{"formula": "La3Ru2Sn7", "sg": "P2/m", "case": "Sb substituting for Sn (site 3 of 4), 1 in 14", "xc": "PBEsol", "DOS within ~0.4 eV of E_F [states/eV per atom]": 0.609}
{"formula": "CdF6K2Na", "sg": "No. 87", "case": "neutral missing fluorine atom (2-fold site), 30 atoms/cell", "xc": "PBEsol", "remark": "doubtful: the average over energy may be far from the value at the Fermi level itself, and can even change the other way", "DOS within ~0.4 eV of E_F [states/eV per atom]": 0.502}
{"formula": "corundum-type V2O3", "sg": "R-3c", "case": "S substituting for O, 1 in 24", "xc": "PBEsol", "DOS within ~0.4 eV of E_F [states/eV per atom]": 0.582, "max. atomic spin moment m_s [Bohr magnetons]": 1.006}
{"formula": "B4Y", "sg": "No. 127", "xc": "HSE12s", "DOS within ~0.4 eV of E_F [states/eV per atom]": 0.093}
{"formula": "cubic Laves phase Ni2Sc", "case": "yttrium incorporated on the scandium sublattice, 1 in every 8 substituted", "xc": "PBEsol", "remark": "doubtful: the average over energy may be far from the value at the Fermi level itself, and can even change the other way", "DOS within ~0.4 eV of E_F [states/eV per atom]": 0.791}
{"formula": "TaTi2Zn6", "sg": "No. 191", "xc": "LDA", "DOS within ~0.4 eV of E_F [states/eV per atom]": 0.707}
{"formula": "AgMo5NbPt", "sg": "No. 25", "case": "neutral missing molybdenum atom (site 3 of 3), 32 atoms/cell", "xc": "r2SCAN+rVV10+SOC", "DOS within ~0.4 eV of E_F [states/eV per atom]": 0.913}
{"formula": "MnSiSn5V2", "sg": "No. 5", "xc": "r²SCAN", "remark": "doubtful", "DOS within ~0.4 eV of E_F [states/eV per atom]": 0.484, "spin polarization near the Fermi level [%]": -17.92, "max. atomic spin moment m_s [Bohr magnetons]": 3.473}